Ni_{Cu} in tetragonal Hf3Cu (space group #123) (1/8 substitution) was studied in r2SCAN, where its cell length a equals 3.148 Å, its c-axis length equals 7.810 Å, its mean distance between the dopant and its 12 nearest neighbours equals 2.915 Å and its ΔV_atom/V_atom equals -0.474 %.
Mo substituting for Y (site 2 of 2) in YSi3 (space group I4/mmm) (25% Mo) was studied in HSE06, where its N(E) within ~0.4 eV of EF equals 0.319 states/eV per atom.